DFT results

## Pt2BaAs2 [I4/mmm], (100) surface plane, thickness t = 6.7 Å
HSE06 results
remark: doubtful: it includes the strain energy of another functional's geometry
surface energy: 0.9 J/m²

## GaPt2Mg [P63/mmc]
PET-OMat-S (machine-learned potential) results
lowest optical phonon at the zone centre (negative if imaginary): 49.14 cm⁻¹